Computed values

crystal, space group, system, functional, computed band gap [eV]
GaY6As2, -, "(10-10)-oriented film, slab thickness of about 14 Å, indexed in the ordered cell, Y atoms nearest the surface replaced with Lu", hybrid DFT (HSE06), 0.00
Hf4CN, Cmmm, "(010) facet, film thickness 7.5 Å", DFT (LDA), 0.00
AgNi2Sb4, C2/m, -, DFT-PBEsol, 0.00
Zn3Mg2Se4Te, R3m, "(11-20) facet, film thickness 8.2 Å", hybrid DFT (HSE06), 2.96
PbSr2, Pnma, -, HISS, 0.32
Ba3SiGe2O9, R-3m, -, hybrid DFT (HSE06), 3.65
Cr2Pd2AgAu3, Fmmm, -, DFT (LDA), 0.00
NaPSe3, C2/m, "(010) facet, film thickness 11.5 Å", hybrid DFT (HSE06), 2.10
NaAuC2, P-6m2, -, sX-LDA, 2.76
Co4Fe3, I4/mmm, "(101) facet, film thickness 8.3 Å", AM05, 0.00
BiCa2As, P4/mmm, -, LDA (VWN), 0.00
FeTi3Zr3Se2, P31m, -, DFT-PBEsol, 0.00